At the PBEsol level, YSc2InN4 (P2/m) (remark: doubtful) shows a direction-averaged optical dielectric constant of 10.13.

At the PBEsol level, TaVO5 (P2/m) shows a lattice parameter along the a axis of 3.823 Å, a lattice constant b of 3.659 Å, a lattice parameter c of 12.51 Å, a mass density of 5.931 g/cm^3, a mean distance to the closest neighbouring atom of 1.825 Å and a conventional-cell β of 93.61 °.

At the PBE level, TiVWGe6 (P2) (-2.4% uniaxial deformation along [010]) shows a DOS near EF (about ±0.2 eV) of 0.452 states/eV per atom, a ΔE vs. the undeformed cell of 10.02 meV atom⁻¹ and a stress along the uniaxial loading direction (positive for tension) of -8.561 GPa.

At the revPBE+D3 level, CuZn2O3 (P3m1) shows a total magnetic moment per atom of 0.01 μB/atom.

According to PBEsol, ordered Ge0.5Si0.5C (R3m) has a volume of 11.1 Å3/atom.

According to r2SCAN, wurtzite SiGe (P63mc) (remark: doubtful: it includes the strain energy of another functional's geometry) has an E − E(P3m1) of 17.57 meV atom⁻¹.

According to PBEsol, ordered GeTe0.75Se0.25 (Pm-3m) has a volume of 24.7 Å3/atom.

At the PBEsol level, CoNiAl2 (P4/mmm) (remark: doubtful: it includes the strain energy of another functional's geometry) shows a ΔEf of -0.62 eV atom⁻¹.